According to DFT (r2SCAN), a Zn atom (bonded to 3 O; to 4 O without the defect; 2.57 Å from the defect) at an O vacancy holding one H (charge -1; as H on metal; the missing O was bonded to 1 Ga and 2 Zn; nearest metals Ga at 1.8 Å, Zn at 2.1 Å, Zn at 2.6 Å, In at 2.9 Å and Ga at 3.1 Å) in low-density amorphous structure of InGaZnO4 at 5.53 grams per cubic centimetre (remark: not checked against measurements; a learned potential made the glass; the structure isn't a minimum in HSE06; it may ionize in a larger cell; metals trap two of the electrons, and in HSE06 such forms are almost never as stable as charge +1; includes a lasting rearrangement of the glass; without the cell's charged background, about 0.2 eV higher per unit of positive charge; with the core hole its sign may differ) has an initial-state Zn 1s core-level shift (CLS) from the mean Zn binding energy in the defect-free film of 0.78 eV and a ΔEB(Zn 1s, initial state) with respect to the same site in the defect-free cell of 1.05 eV.